Calculations on CuHg2GaS4 (space group I-4) with revTPSS (remark: doubtful: it includes the strain energy of another functional's geometry) yield an enthalpy of formation of -0.29 eV atom⁻¹.

Calculations on Ba4Pt (space group Pm-3m) with HSE06 hybrid DFT yield an enthalpy of formation of -0.42 eV atom⁻¹.

With optB86b-vdW, we obtain for Sn4Te3Se (space group C2, no. 5) (remark: doubtful: it includes the strain energy of another functional's geometry) an enthalpy of formation of -0.19 eV atom⁻¹.

With DFT-LDA, we obtain for InGa3BAs5 (space group R3m, no. 160) (remark: doubtful: it includes the strain energy of another functional's geometry) an enthalpy of formation of -0.09 eV atom⁻¹.

With DFT-LDA, we obtain for Sn5SSe4 (space group C2/m, no. 12) an enthalpy of formation of -0.40 eV atom⁻¹.

Calculations on ScNbRu4 (space group F-43m, no. 216) with r2SCAN meta-GGA yield an enthalpy of formation of -0.20 eV atom⁻¹.

With HSE06 hybrid DFT, we obtain for KSc2NbO6 (space group C2/m, no. 12) (remark: doubtful: it includes the strain energy of another functional's geometry) an enthalpy of formation of -3.07 eV atom⁻¹.

With r2SCAN meta-GGA, we obtain for RhCo2Al4 (space group R-3m) an enthalpy of formation of -0.57 eV atom⁻¹.